Calculated properties

According to AM05, a Be atom occupying a Sn lattice site in Ca2SnO4 (Pbam) (on 1 of 4 sublattice sites) has a total spin magnetic moment of the cell of 1.999 μ_B and a largest local magnetic moment (spin contribution) of 0.441 μ_B.
At the HSE level, W2V4O11N (Cm) shows a density of states N(E) averaged over approximately EF ± 0.4 eV of 0.005 states/eV per atom and a largest local magnetic moment (spin contribution) of 1.607 μ_B.
At the LDA level, the (010) Cu2SiSe3 surface (Cc) (11.6 Å thin film) shows a calculated electronic band gap of 0.4 eV.
According to DD-RSH-CAM, neutral interstitial Zn in Ba3ZnO4 (R-3c) (simulation box of 32 atoms) has a calculated largest eigenvalue gap in the neighborhood of the Fermi level of 3.521 eV and a calculated E_gap (HOMO-LUMO) of 3.521 eV.
According to r²SCAN, CaAg4Zn2 (I4/mmm) has an a of 6.974 Å, a lattice constant c of 5.277 Å, a mass density of 7.794 g/cm3, a mean distance to the closest neighbouring atom of 2.754 Å and a closest atom–atom distance of 2.639 Å.
At the WC level, a (010) film of Ba3In2Bi4 (thickness: approx. 7 Å, indexing: ordered cell, substitution: Ga for outermost In) shows a calculated electronic band gap of 0.3 eV.
At the HISS level, the (100) ScPd7Ga2 surface (I4/mmm) (4.0 Å thin film) (remark: doubtful: it includes the strain energy of another functional's geometry) shows a surface energy γ of 1.5 J/m2.
According to GGA-PBEsol, the (110) Y4AgZn surface (P4/mmm) (7.5 Å thin film) has a density of states N(E) averaged over approximately EF ± 0.2 eV of 1.227 states/eV per atom.